MS1 run on Pt4SSe3Te4 (Pm), neutral Pt-on-Te antisite (site 3 of 4), 24-atom cell finished: near-Fermi-level density of states (DOS, window half-width ≈ 0.4 eV) = 0.260 states/eV per atom
LDA run on Sc3PdAl3Si2 (P31m) finished: near-Fermi-level density of states (DOS, window half-width ≈ 0.4 eV) = 0.433 states/eV per atom
r²SCAN run on LaIrSn3, (100) film, about 10 Å thick (on the ordered crystal's own axes), with Cd for the outermost Sn finished: E_vac − EF = 3.76 eV
GGA-PBEsol run on CaCs₄F₅ (I4/m, #87) (remark: without LO-TO splitting) finished: maximum zone-center phonon frequency (no LO-TO splitting) = 374 1/cm
r²SCAN run on In₅LaMn (P4/mmm, #123), point defect Hg_In (12-fold site), substitution level 1/20 finished: near-Fermi-level density of states (DOS, window half-width ≈ 0.4 eV) = 0.497 states/eV per atom, degree of spin polarisation around EF = -13.12 %, net spin magnetisation per cell = 13.87 Bohr magnetons, largest on-site spin moment = 3.900 Bohr magnetons
HSE run on Co3Ga2Ge (Cmmm) finished: near-Fermi-level density of states (DOS, window half-width ≈ 0.4 eV) = 0.276 states/eV per atom, degree of spin polarisation around EF = -13.82 %, largest on-site spin moment = 1.044 Bohr magnetons
PET-OMAD-S (machine-learned potential) run on ScZn₂ (P6/mmm, #191) (remark: without LO-TO splitting) finished: maximum zone-center phonon frequency (no LO-TO splitting) = 226 1/cm
HSE06+D3 run on BiSbSc₂Te₆ (Pm, #6), 2D form, 2L (remark: doubtful) finished: VBM depth below vacuum = 3.65 eV
TM run on (112̄0) AsRhSr surface (P6₃/mmc, #194), t_film = 6.2 Å finished: near-Fermi-level density of states (DOS, window half-width ≈ 0.2 eV) = 0.632 states/eV per atom
TM run on In3B3P5As (P3m1), Ge substituting for In (site 2 of 3), 1 in 9 (remark: doubtful: it includes the strain energy of another functional's geometry) finished: substitutional energy = 0.07 eV
r²SCAN run on Al₃As₆Ga₄Sb (Cm, #8), neutral point defect As_Al (site 1 of 3), 56-atom supercell, referenced to the pure elements finished: ΔEf = 2.41 eV
TM run on BiS₇Ta₄ (C2/m, #12), two solute atoms near each other (remark: doubtful: it includes the strain energy of another functional's geometry) finished: E(pair) − E(isolated defects) = -0.065 eV
GGA-PBEsol run on (001) Ag₂In surface (Cmcm, #63), t_film = 12.0 Å finished: surface energy = 0.71 J/m^2
N12 run on AlCrLa₃S₇ (P6₃, #173) (remark: doubtful: it includes the strain energy of another functional's geometry) finished: E_f = -1.62 eV/atom
rMS-RPBEl run on Ga2Al3AsSb4 (Cm), (010) surface, 6.4 Å film (remark: doubtful: it includes the strain energy of another functional's geometry) finished: surface energy = 0.54 J/m^2
GGA-PBEsol run on (100) Ge₂NpPd₂ surface (I4/mmm, #139), t_film = 8.2 Å finished: degree of spin polarisation around EF = 66.22 %, largest on-site spin moment = 3.881 Bohr magnetons